With HSE06+D3(BJ), we obtain for NaSbOCl4 (space group C2/m) a volume of 21.8 A^3/atom.
Calculations on orthorhombic AgTlTe (silver thallium telluride) (space group Pnma) (-0.8% equibiaxial strain in (001)) with DFT-PBEsol yield a wavenumber of the lowest-lying optical phonon at the Brillouin zone centre (negative if imaginary) of 25.48 1/cm.